DFT results

* Hf2NbRh6Zn3 (Immm, no. 71): PBEsol aggregate compressional wave velocity VP 4.859 km s⁻¹, transverse wave speed cT in a polycrystalline solid 2.076 km s⁻¹, θD from the mean sound velocity 285.0 K
* Ta4CrRu3N4 (I4mm, no. 107): PBEsol aggregate compressional wave velocity VP 6.308 km s⁻¹, transverse wave speed cT in a polycrystalline solid 3.470 km s⁻¹, θD from the mean sound velocity 509.5 K